1. SiH$_{2}$N(CH$_{3}$)$_{2}$* → N(CH$_{3}$)$_{2}$* + SiH$_{2}$* on the Si-terminated HfSi(210) surface (b < c < a): rev-vdW-DF2 N-Si distance in the transition state (breaking bond) 2.88 Å, magnitude of the transition state's imaginary frequency (rigid slab) 17 cm-1, net Bader charge on the adsorbate in the transition state -0.88 e, zero-point correction to the forward barrier -0.08 eV
2. gaseous AlMe2(acac)⁻, doublet, anion of: (acetylacetonato)dimethylaluminium: ωB97X-D3(BJ) Hirshfeld charge on the Al atom 0.52 e, Hirshfeld charge on each methyl ligand -0.32 e, Hirshfeld charge on the acetylacetonato ligand -0.88 e, Hirshfeld spin population on the Al atom 0.02, Hirshfeld spin population on each methyl ligand 0, Hirshfeld spin population on the acetylacetonato ligand 0.97
3. reaction Al(C2H5)2(acac)* → Al(C2H5)(acac)* + C2H5* on Al/Ir-terminated IrAl(110), acac: acetylacetonate: optB88-vdW//rev-vdW-DF2 (remark: the same calculation in rev-vdW-DF2 missed its lab check; a bond is so stretched that an adsorbate may be little more than its pieces) activation barrier from the adsorbed reactant 0.39 eV
4. α-aluminium oxide in R-3c, O self-interstitial, overall spin moment 1 μB when the defect charge is +1, 0 μB when it is 0: HISS (remark: such values missed their lab check) relaxation energy (charge +1, from the geometry of charge 0) 1.78 eV, Huang Rhys factor (charge +1, from the geometry of charge 0) 38, effective phonon energy (charge +1, along the +1/0 configuration coordinate) 41 meV, relaxation energy (charge 0, from the geometry of charge +1) 1.92 eV, Huang Rhys factor (charge 0, from the geometry of charge +1) 31, effective phonon energy (charge 0, along the +1/0 configuration coordinate) 56 meV
5. HfO$_{2}$ (amorphous, 6.7 surface OH per nm²), O atom (bonded to N) of intact adsorbed N2O, at a coverage of 0.84/nm²: HSE06 ΔSCF on r²SCAN+rVV10 geometries (remark: not checked against measurements; one small patch, and a learned potential made the glass; less sure, as electrons probably drifted into a level that the hole pulls down) core-level O 1s binding-energy shift (relative to O bonded to N in gaseous N2O) -1.48 eV
6. Rh(hfac)(CO) adsorbed on Rh(111), hfac: hexafluoroacetylacetonate: rev-vdW-DF2 shortest bond from adsorbate Rh to surface Rh 2.45 Å, shortest bond from adsorbate C to surface Rh 2.04 Å, shortest bond from adsorbate O to surface Rh 2.27 Å, Rh-C bond length within the adsorbate 1.96 Å, longest C-O bond length within the adsorbate 1.39 Å, longest Rh-O bond length within the adsorbate 2.13 Å
7. dehydrated a-SiO$_{2}$ (strained, exposed Si sites, 1.4 free OH nm⁻²), O atom (in C4H10O3P; bonded to P, and to Si of the surface) of reacted BuPO3H2 (split into C4H10O3P (on Si) and H (on O)), at a coverage of 0.69/nm²: PBEsol ΔSCF on r²SCAN+rVV10 geometries (remark: not checked against measurements; one small patch, and a learned potential made the glass; the surface is metastable, as it has a lower form; other products may be lower) core-level O 1s binding-energy shift (relative to O bonded to P in gaseous BuPO3H2) 2.02 eV
8. hydrogenated amorphous carbon (a-C:H) with 36% H (modelled as C96H54), reaction C=C + H2O → C(OH)-CH of one molecule with one C=C bond, at one 1.34 Å bond picked as typical, with the attacked C bonded to 1 H and 2 C, and the double bond's other C to 3 C at angles of 117° and 126° to the bond: r²SCAN+rVV10 (remark: barely checked against measurements; the glass is a bond-switching model; probably about 0.2 eV too low, to judge by coupled cluster on molecules) transition-state energy (relative to the free gas and the empty glass) 2.58 eV, activation barrier (from the molecule's lowest state beside the bond) 2.33 eV